Computed values

According to r2SCAN on r2SCAN+rVV10 geometries, Al in place of Hf paired with a vacancy of O at the 180° domain wall on (010) in polar orthorhombic (Pca21) HfO2 (with the tetragonal pattern reversed and the polar layers in register, which is locally Pbca, charge +1, defect at (0, 0, 0) and (-0.25, -0.25, 0.25) of the non-polar parent's cell, 3-fold O site, one defect per 53 Å² of wall, wall moving with oxygen crossing the cation plane) (remark: not checked against measurements; the wall slides freely from some places; a lower path may be missing; uncorrected for its images' field, which can attract the wall) has an overall migration barrier of the domain wall past the defect in the easier direction of 1.073 eV and an overall barrier to wall passage through the defect, higher-barrier direction of 1.074 eV.